First-principles data

We ran HSE06 on Cs2NaYbCl6 (Fm-3m) and found that its DOS within ~0.4 eV of EF is 1.010 states/eV per atom.
When a Zr3N(10-10) slab (R-3c) (film thickness 8.1 Å) is calculated with HSEsol (remark: doubtful: it includes the strain energy of another functional's geometry), the surface formation energy is 2.23 J m-2.
We ran r²SCAN on the (10-10) surface of DyAgSn (P63mc) (4.1 Å film) and found that its degree of spin polarisation around EF is -72.04 % and its maximum local spin moment is 4.598 μB.
When HfNi3Ge2 (P63/mmc) is calculated with rVV10, the DOS within ~0.4 eV of EF is 0.572 states/eV per atom.
We ran MACE-MPA-0 (machine-learned potential) on Ga4B2As3Sb3 (P3m1) and found that its bulk modulus B0 is 60 GPa.
We ran r²SCAN on a CaAl4(100) slab (I4/mmm) (film thickness 4.3 Å) and found that its workfunction is 3.98 eV.
We ran HSE06 on the (101) surface of V8Ru (I4/mmm) (5.6 Å film) and found that its calculated electronic band gap is 0.00 eV.
We ran HSE06 on a silicon atom occupying a germanium lattice site (SiGe) in Cu2ZnGeS2Te2 (Fmm2) (sublattice concentration 1/4) and found that its DOS within ~0.4 eV of EF is 0.018 states/eV per atom.
When a selenium atom occupying a sulfur lattice site (SeS) (3-fold site) in Chevrel-phase Mo6TlS8 (sublattice concentration 1/16) is calculated with PBEsol, the substitutional energy is 0.60 eV.
When Sn substituting for P (site 1 of 5) in In3Ga5P8 (Amm2) (1 in 16) is calculated with r2SCAN+SOC (remark: doubtful), the substitutional energy is 2.01 eV.
When a tungsten atom occupying a tin lattice site (WSn) in IrSn2 (Fm-3m) (sublattice concentration 1/16) is calculated with r2SCAN+SOC, the DOS within ~0.4 eV of EF is 0.350 states/eV per atom.
We ran EAM (force field) on an Ag3Cu7(101) slab (P4/mmm) (film thickness 5.6 Å) and found that its surface formation energy is 1.43 J m-2.
We ran HSE06 on the (110) surface of W5Ir4Ni (P4/mmm) (3.9 Å film) (remark: doubtful: it includes the strain energy of another functional's geometry) and found that its surface formation energy is 3.40 J m-2.
We ran r2SCAN+rVV10 on Mn substituting for Ag in AgInSe2 (R-3m) (25% Mn) (remark: doubtful: the moment doesn't fit the electron count, so bands are partly filled on this k-mesh) and found that its total magnetic moment per cell is 4.97 μB and its maximum local spin moment is 4.558 μB.
We ran PBEsol on LaYGe3 (C2/c) and found that its DOS within ~0.4 eV of EF is 0.517 states/eV per atom.
When Ga substituting for Sb (site 3 of 3) in La2Ir3AgSb4 (C222) (1 in 12) is calculated with r²SCAN, the lattice parameter a is 6.584 Å, the b is 6.564 Å, the cell length c is 10.34 Å, the mean dopant-site bond length (CN = 5) is 2.548 Å and the ΔV_atom/V_atom is -0.970 %.